SCAN+rVV10 gives Be2TeO [P-4m2] (remark: doubtful: the cell and its end members may not have kept one structure) an energy of mixing from BeTe and BeO in the F-43m structure of 755.6 meV/atom.